DFT results

[rev-vdW-DF2] H loss from cyclo[C(CH₂CH₃)CH₂CH₂CH₂CHCH]* to the surface, giving cyclo[C(CH₂CH₃)CH₂CH₂CHCHCH]* + H*, on Mo(321) (remark: this method missed its lab check): activation barrier relative to the adsorbed reactant = 0.60 eV